Calculated properties

Mn substituting for Ni at the Σ3 (112)[1-10] symmetric tilt grain boundary in CsCl-type NiAl, one solute atom per 0.80 nm² by RPBE (remark: not checked against measurements) -> segregation energy at the most stable site, relative to a substitutional site in bulk NiAl (negative = favorable segregation) -0.25 eV